Calculated properties

PBEsol gives a single Co adatom on Si(100)-(2×1), with one NH2 and one H on each dimer, and every NH2 on the same side of the row (with any surface reaction taken into account) (remark: the same calculation in r2SCAN+rVV10 missed its lab check; an atom lies within the surface; it reacts with the surface, and a lower structure may well be missing) a binding energy against the free atom (positive if bound) of 5.18 eV.
RPBE gives a single Mg adatom on the adsorbate-free Ti-terminated TiN(111) face (unreacted with the surface) (remark: the same calculation in r2SCAN+rVV10 missed its lab check; the program warned about an electronic state; the slab's magnetism may be an artefact) a binding energy against the free atom (positive if bound) of 1.64 eV.